RbCrC<sub>2</sub>O<sub>6</sub> (space group R-3), neutral interstitial carbon (C<sub>i</sub>), 40-atom cell | r²SCAN+rVV10 | net spin moment of the cell: 12 μB | largest spin moment on one atom: 2.568 μB
TaIrO<sub>4</sub> (space group C2/m), neutral iridium on the tantalum site (IrTa), 48-atom cell | r²SCAN (remark: doubtful: the moment doesn't fit the electron count, so bands are partly filled on this k-mesh) | net spin moment of the cell: 1.401 μB | largest spin moment on one atom: 0.326 μB
KSe (space group P-62m), neutral interstitial potassium (K<sub>i</sub>), 36-atom cell | DD-r²SCANH (remark: doubtful) | net spin moment of the cell: 1 μB
karrooite (MgTi<sub>2</sub>O<sub>5</sub>), antimony dopant on a titanium site (SbTi), 1 in 12 | optPBE-vdW | net spin moment of the cell: 0.991 μB | largest spin moment on one atom: 0.174 μB